Calculated properties

HSE06 ΔSCF on r²SCAN+rVV10 geometries run on silanol-terminated SiO2 (α-cristobalite, (101) face) with 4.9 single ≡Si–OH sites per nm², surface O atom (bonded to H and Si, and to Ta of the adsorbate; donating an H bond to O; 0.1 Å below the adsorbate-free surface's top heavy atom) beside the adsorbed product of the step O-TaCl4* + NH3 → O-TaCl3(NH2)* + HCl (earlier: TaCl5 binds at O-H and loses Cl as HCl), surface coverage 0.61 nm⁻² (remark: its lab check passed, but had no case like this; the product may have lower forms) finished: core-level O 1s binding energy (from the vacuum level of the adsorbate-free surface, calibrated to one measured line) = 539.23 eV, core-level O 1s binding-energy shift (relative to the substrate's own line) = 1.27 eV
PBEsol at r²SCAN's lattice run on ordered Hf0.5Zr0.5O2 (Pc), oxygen-oxygen pair (O_i–O_i), polar orthorhombic phase, Hf and Zr in alternate (001) planes, charge 0, at a 3-fold site of O, C1 symmetry, local vibrational mode: the 2nd highest of 2, mainly a stretch of O-O (remark: its lab check passed, but had no case like this; the structure may be metastable in r2SCAN) finished: harmonic wavenumber = 899 cm-1
r²SCAN run on β-Ga2O3 (C2/m), sulfur-vacancy pair (S_O–V_O), first O site 3-coordinate by Ga, mean 1.91 Å, second O site 3-coordinate by Ga, mean 1.91 Å, spin-only moments 0 μB (charge +2) and 1 μB (charge +1), charge +2 in a higher-lying local minimum (remark: one charge is never the lowest (negative U); this method missed its lab check) finished: transition level above valence band (+2/+1) = 2.30 eV, transition level below conduction band (+2/+1) = 0.72 eV
transition-state theory on PBE0-D3(BJ) on r²SCAN+rVV10 geometries run on LaAlO3 (amorphous), one N2 molecule (remark: not checked against measurements; a learned potential made the glass; uncertain by an order of magnitude or more; a real film may be far more permeable; in some cells a lower path may be missing, or the gas only turns or shifts at the saddle, or one of the path's saddles is unconfirmed, so the barrier may be too low, or what the saddle joins is unconfirmed, or the barrier is only a lower bound for its path, or the top is approximate, as no saddle converged) finished: log10 of the permeability in mol/(m s Pa) (dilute gas, 25 °C, median over 5 cells) = -69.6, log10 of the permeability in mol/(m s Pa) (dilute gas, 200 °C, median over 5 cells) = -49.5, log10 of the permeability in mol/(m s Pa) (dilute gas, 400 °C, median over 5 cells) = -39.2
transition-state theory on r²SCAN+rVV10 with RPBE's prefactor run on individual Au adatom on Co(0001) at +1.5% (tensile) in-plane biaxial strain (remark: not checked against measurements; only a scale, as the barrier is under 3 kT) finished: rate per path of hopping in the easiest direction (250 °C) = 9.7e+10 s⁻¹, rate per path of hopping in the easiest direction (400 °C) = 1.6e+11 s⁻¹
GGA-PBEsol run on amorphous InGaZnO4 with 6.9 OH per nm², band of the O-H stretch of hydrogen-bonded OH bonded to Ga and In (the higher in wavenumber of 2 such; one mode per cell) at the reacting site before the step O-H* + O-SiH2(NEt2)* → (O)2SiH2* + HNEt2 (earlier: SiH2(NEt2)2 binds at O-H and loses NEt2 as HNEt2), 1.2 nm² cell (remark: not checked against measurements; one small patch, and a learned potential made the glass) finished: infrared intensity (per cell, field normal to the surface) = 11 km/mol
HSE run on Al on In's site with added F near the interface of amorphous HfO2 on amorphous In2O3, 6.7 Å into the amorphous In2O3 from interface 1 (remark: one site in one model; the glass itself may hold the carrier; includes a wider rearrangement of the stack; involves a charge at which the stack's own anions bond to each other; this method missed its lab check) finished: transition level above valence band of amorphous In2O3 (+2/+1) = 1.27 eV, transition level above valence band of amorphous In2O3 (+1/-1) = 1.72 eV
ωB97M-V//ωB97X-D3(BJ) run on gas-phase dissociative ionization e⁻ + Mn(OH)(hfac) → Mn(hfac)⁺ + OH + 2 e⁻, hfac: hexafluoroacetylacetonato (remark: not checked against measurements) finished: thermochemical threshold energy at 0 K = 11.38 eV
r²SCAN run on gallium zinc oxide (amorphous, 1 Ga per 5 Zn), O atom (bonded to 2 Ga and 2 Zn; 3.21 Å from the defect) at interstitial H (charge -1; as H on metal; nearest metals Zn at 1.6 Å, Zn at 1.7 Å, Zn at 2.5 Å, Zn at 3.0 Å and Ga at 3.0 Å) (remark: such values missed their lab check; a learned potential made the glass; usually not the lowest form at this charge; includes a lasting rearrangement of the glass) finished: quadrupole coupling C_Q of ¹⁷O = 3.09 MHz, field-gradient asymmetry η = 0.57
PBEsol on r²SCAN geometries run on amorphous Al2SiO5 with one added Co atom, charge q = -1, EF − E_VBM = Eg/2, mean of the per-cell minimum-energy sites (remark: not checked against measurements; a learned potential made the glass) finished: solution energy (against bulk Co) = 4.48 eV, solution energy (against a free Co atom) = -1.34 eV
r²SCAN-D4//ωB97X-D3(BJ) run on the gas-phase protolysis TiI4 + CH3CH2OH → Ti(CH3CH2O)I3 + HI (remark: the same calculation in ωB97M-V missed its lab check on activation energies) finished: activation enthalpy at 298 K (from separated reactants, singlet path) = 7.8 kJ/mol
harmonic transition-state theory on r²SCAN+rVV10//rev-vdW-DF2 run on SiH2I2* → SiH2I* + I* step on Si-terminated CoSi2(111) at a CH2CHCH2 precoverage of 6.3 nm⁻², A = 1.12 nm² (remark: the same calculation in rev-vdW-DF2 missed its lab check on clean surfaces' barriers; the surface itself rearranges; the layer rearranges into a higher form than its reference, and a lower one may exist; the search may have missed a lower arrangement of the layer; a lower path may have been missed; no saddle, and the path may rise further) finished: log10 of the backward rate constant in s⁻¹ (300 °C, per site at unit coverages) = 9.7
rev-vdW-DF2 run on clean copper (110) surface, ordered monolayer of the phosphonic acid C12H27O3P (R-PO(OH)2 → RPO3H* + ½ H2, R = dodecyl), 3.72 × 10¹⁴ molecules/cm², 1 per cell (remark: this kind of calculation missed its lab check) finished: monolayer thickness (from the uncoated surface's top atom to the molecules', not counting H) = 12.8 Å
harmonic transition-state theory on RPBE//rev-vdW-DF2 run on NH3(ads) → NH2(ads) + H(ads) on Rh(111) with 1.3 nm⁻² of preadsorbed hexafluoroacetylacetonate, 1.57 nm² cell, hfac: hexafluoroacetylacetonate finished: log10 of the forward rate constant in s⁻¹ (200 °C) = -3.5, log10 of the forward rate constant in s⁻¹ (300 °C) = -0.6, log10 of the forward rate constant in s⁻¹ (400 °C) = 1.5, log10 of the backward rate constant in s⁻¹ (300 °C, per site at unit coverages) = 3.8
HSE run on F_O defect in a-Ga-Zn-O (Ga/Zn = 2/1), mean over 6 sites with 2 Ga around the defect's anion (remark: a learned potential made the glass; not checked against measurements; a lower hop is often missed; one hop doesn't show how mobile it is) finished: lowest single-hop barrier (charge +1, F moves to another place) = 1.54 eV
rev-vdW-DF2 run on the reaction cyclo[CCHCHCHCHCH]* → cyclo[CCCHCHCHCH]* + H* on Pt(111) finished: C-H distance in the transition state (breaking bond) = 1.45 Å, magnitude of the transition state's imaginary frequency (rigid slab) = 617 cm-1, net Bader charge on the adsorbate in the transition state = 0.04 e, zero-point correction to the forward barrier = -0.13 eV
RPBE//rev-vdW-DF2 run on reaction MoO2Br2* + Al* → MoO2Br* + AlBr* on Mo(321) precovered with 5.4 Al per nm², A = 1.11 nm² finished: energy of the transition state less that on the clean surface, both relative to the gas = 1.46 eV
LAK on r²SCAN geometries run on amorphous mixed oxide of indium, gallium and zinc in the atomic proportions 1:3:2, Ga atom (bonded to 4 O; 3.93 Å from the defect) at an O vacancy holding one H (charge -1; as H on metal; the missing O was bonded to 2 Ga and 1 Zn; nearest metals Ga at 1.5 Å, Ga at 1.6 Å, Zn at 2.0 Å, Ga at 3.5 Å and Zn at 3.5 Å) (remark: such values missed their lab check; a learned potential made the glass; metals trap two of the electrons, and in HSE06 such forms are almost never as stable as charge +1) finished: quadrupole coupling C_Q of ⁷¹Ga = 21.1 MHz
HSE06 ΔSCF on r²SCAN+rVV10 geometries run on OH-terminated amorphous HfO2 (6.7 OH nm⁻²), F atom (bonded to Ta; one of 3 alike) of intact adsorbed TaF5, surface coverage 0.84 nm⁻² (remark: its lab check passed, but had no case like this; one small patch, and a learned potential made the glass) finished: core-level F 1s binding energy (from the vacuum level of the adsorbate-free surface, calibrated to one measured line) = 689.70 eV
DD-PBE0 on HSE06 geometries run on rock-salt MgO, sodium-vacancy pair (Na_Mg–V_O), charge 0, spin 1/2, about C4v symmetry, nucleus: Mg with 5 O at 2.03 to 2.09 Å, with the most spin finished: quadrupole coupling eQVzz/h of ²⁵Mg = 5.18 MHz, net spin on the atom (in its Voronoi cell) = 0.158 electrons
r²SCAN ΔSCF on r²SCAN+rVV10 geometries run on clean m-ZrO2(-111), O atom (bonded to H and C, and to Zr of the surface; donating an H bond to O) of intact adsorbed CF3COOH, surface coverage 0.75 nm⁻² (remark: not checked against measurements; at best metastable, as a reacted form is lower; a bond of the surface opens) finished: core-level O 1s binding-energy shift (relative to O bonded to H and C in gaseous CF3COOH) = -3.43 eV, initial-state part of the O 1s shift (relative to O bonded to H and C in gaseous CF3COOH) = -1.14 eV, final-state (screening) part of the O 1s shift (relative to O bonded to H and C in gaseous CF3COOH) = -2.29 eV
RPBE//r²SCAN+rVV10 run on otherwise unpassivated GaSb(110) surface, reaction Cl* + H* → HCl(g) (recombinative desorption) at two top atoms that face each other across a trough (Ga-Cl and Sb-H), surface supercell of 1.58 nm² (remark: not checked against measurements) finished: reaction energy (to the separated products) = 0.40 eV, reaction energy (to the adsorbed products, before desorption) = 0.38 eV, desorption energy of the gaseous product = 0.02 eV
rev-vdW-DF2 run on the reaction CF3C(O)CHC(CF)O* → CF2C(O)CHC(CF)O* + F* on Al/Cu-terminated η2-CuAl(001) (axes b < c < a) finished: C-F distance in the transition state (breaking bond) = 1.58 Å, magnitude of the transition state's imaginary frequency (rigid slab) = 152 cm-1, net Bader charge on the adsorbate in the transition state = -2.54 e, zero-point correction to the forward barrier = -0.03 eV
GGA-PBEsol run on wurtzite GaN with Be on 4.17% of the cation sites and Hf on 4.17% of the cation sites, stress-free, one quasi-random Ga44Be2Hf2N48 cell (remark: not checked against measurements) finished: electromechanical coupling kt² = 1.7 %
binary-encounter-Bethe (BEB) theory on G0W0 levels//ωB97X-D3(BJ) run on gaseous IrCp(vtms)(CO), name: carbonyl(cyclopentadienyl)(vinyltrimethylsilane)iridium (remark: not checked against measurements) finished: peak total electron-impact ionization cross section = 41.4 Å², electron energy at the peak of the ionization cross section = 71 eV
r²SCAN on HSE06 geometries run on 3C-SiC (F-43m), substitutional gold on the silicon site (Au_Si), 3C polytype, charge -1, spin 1, about C3v symmetry, nucleus: C with 3 Si at 1.81 to 1.82 Å and 1 Au at 2.11 Å, 2.11 Å from the atom with the most spin (remark: the ground state is unsure; in a test radical the isotropic part was over 25% off the all-electron value) finished: isotropic ¹³C hyperfine coupling a = -2.30 MHz, axial ¹³C hyperfine coupling b (A∥ = a + 2b) = -1.49 MHz
GGA-PBEsol run on polar orthorhombic (Pca21) HfO2 with La on 12.5% of the cation sites and compensating vacancies on 3.12% of the O sites, (001) film biaxially strained by +2%, one Hf28La4O62 SQS, P reversal in 32 f.u., lowest path found, path unconstrained (remark: not checked against measurements; the polar phase is strongly distorted) finished: switching barrier = 85.1 meV per formula unit
r²SCAN ΔSCF on r²SCAN+rVV10 geometries run on clean (0001) surface of hexagonal La2O3, C atom (bonded to H, O and 2 C) of intact adsorbed iPrOH, surface coverage 0.83 nm⁻² (remark: not checked against measurements; a little less sure, as it converged slowly) finished: core-level C 1s binding-energy shift (relative to C bonded to H, O and 2 C in gaseous iPrOH) = -1.14 eV, final-state (screening) part of the C 1s shift (relative to C bonded to H, O and 2 C in gaseous iPrOH) = -1.26 eV
LAK with a full core hole on r²SCAN geometries run on amorphous mixed oxide of indium, gallium and zinc in the atomic proportions 1:4:1, O atom (neighbours Ga at 1.93 Å (which has 4 O), Ga at 1.94 Å (4 O), In at 2.33 Å (5 O), In at 2.41 Å (5 O); 2.8 Å from the defect) at an O vacancy (charge +2; the missing O was bonded to 3 Ga; nearest metals Ga at 1.7 Å, Ga at 2.3 Å, Ga at 2.3 Å, Ga at 3.4 Å and Ga at 3.6 Å) (remark: such values missed their lab check; a learned potential made the glass) finished: shift of the onset of the O K-edge absorption (relative to the same atom without the defect) = -0.45 eV, shift of the centroid of the O K-edge absorption (relative to the same atom without the defect) = -0.46 eV
PBE0-D3(BJ)/SMD//B3LYP-D4 run on aqueous cleavage of the Si-O bond of Si-OH at a bridgehead of the cage Si(OSiH2O)3SiH (a cluster model of SiO2) by acid hydrolysis with H3O⁺, with 3 extra explicit water molecules and 1 M etchant, via an associative route (remark: this method missed its lab check; probably too high, as the hydronium must stay beside the bond) finished: Gibbs energy barrier at 25 °C (largest rise from the reactants or any minimum reached first) = 85.1 kJ/mol, log10 of the Eyring rate per bond in s⁻¹ (25 °C, 1 mol/L of etchant) = -2.1
r²SCAN run on amorphous Ga-Zn oxide (Ga:Zn = 5:1), Ga atom (bonded to 5 O; 2.51 Å from the defect) at interstitial H (charge -1; as a hydroxyl; nearest metals Zn at 2.5 Å, Ga at 2.5 Å, Zn at 2.6 Å, Ga at 2.8 Å and Ga at 3.0 Å) (remark: not checked against measurements; a learned potential made the glass; metals trap two of the electrons; without the cell's charged background, about 0.2 eV higher per unit of positive charge; with the core hole its sign may differ) finished: initial-state Ga 1s binding-energy shift (relative to its element's mean in the defect-free film) = 0.05 eV, initial-state Ga 1s binding-energy shift (relative to the same atom without the defect) = 0.21 eV
PBE0-D3(BJ) on r²SCAN+rVV10 geometries run on As2Se3 (amorphous), reaction Se-Se + H2 → Se-H + H-Se of one molecule with one Se-Se bond, typical homopolar bond of 2.36 Å, target Se with 1 Se and 1 As neighbours, departing Se with 1 Se and 1 As neighbours, making 97° with the bond (remark: not checked against measurements; a learned potential made the glass) finished: energy of the molecule beside the bond before it reacts (relative to the free gas and the empty glass) = 0.38 eV